crystal  space group  functional  result
Ga8P3As2Sb3  #156  PET-MAD-S 1.6 (machine-learned potential)  elastic modulus C44 32.14 GPa; Poisson's ratio from the Hill-averaged bulk and shear moduli 0.245; empirical-model Hv 5.735 GPa; longitudinal sound velocity vl (polycrystalline) 4.725 km/s; isotropic aggregate VS 2.745 km/s; elastic Debye temperature θD 314.4 K
cesium gold oxide (Cs2AuO4)  #139  SevenNet-l3i5 (machine-learned potential)  elastic modulus C44 10.38 GPa
Rb3Cl2Br  #187  PET-MAD-S 1.6 (machine-learned potential)  elastic modulus C44 6.66 GPa
W-Mo-Fe compound W3MoFe8  #156  SevenNet-0 (machine-learned potential)  elastic modulus C44 69.30 GPa